Crystal  Case  Functional  Remark  Segregation energy from a substitutional site in bulk Al3Sc (negative if bound) [eV]
tungsten on the scandium sublattice at the (113)[1-10] symmetric tilt CSL boundary (Σ = 11) in the L1_2 phase of Al₃Sc  solute on the Sc site 1.5 Å away from the interface plane, boundary area of 1.11 nm² per solute atom  r²SCAN  not checked against measurements  -0.88